Formula	Space group	Case	Method	Total energy per atom referenced to zero strain [meV per atom]	Axial stress under uniaxial loading (tensile positive) [GPa]
cubic BaFeO3	Pm-3m	uniaxial strain ε = +2.4% along [111]	PET-OMat-S (machine-learned potential)	4.667	4.652